crystal & space group & case & theory & calculated band-gap energy [eV] \\
\hline
Ir2 Sb2 Ta1 Y1 & Pmn2$_{1}$ & - & PBEsol & 0.82 \\
(11$\bar{2}$0)-oriented Cd1 Pb1 S1 Te1 surface & R3m & 6.3 Å thick & r²SCAN & 2.19 \\
Mn1 Ni1 Sn1 & P6$_{3}$/mmc & - & rMS-RPBEl & 0.00 \\
CsH2N & - & (110) film, about 10 Å thick (on the ordered crystal's own axes) & r²SCAN & 2.27 \\
(110)-oriented Au2 Sn1 Sr3 surface & P4/mmm & 10.7 Å thick & HSE12 & 0.00 \\
Al7 Zn2 & P$\bar{3}$1m & - & vdW-DF2 & 0.00 \\
Pt3Ni & Pmmm & (110) surface, 4.4 Å film & HSE06 & 0.00 \\
Cs2 Te3 & Cmc2$_{1}$ & - & mBJ & 0.95 \\
Cu1 Mg1 O7 P2 & C2/c & - & B1WC & 2.72 \\
Ti5In2As & Fmmm & - & HSE06 & 0.00 \\
(11$\bar{2}$0)-oriented Br2 Sr2 Te1 surface & P$\bar{3}$m1 & 9.5 Å thick & WC & 2.83 \\
Ag1 La1 O8 S2 & P$\bar{3}$m1 & - & ωB97X & 10.53 \\